First-principles data

According to RPBE, a single In atom adsorbed on Ni(100) has a shortest adatom–Ni bond length at the global-minimum site of 2.72 Å, a perpendicular height over the clean surface's highest atom, in the most favorable site of 2.06 Å, a Bader charge at the most stable site of 0.35 e and a Hirshfeld spin moment (absolute value) of the adsorbed atom at its global-minimum adsorption site of 0.08 Bohr magnetons.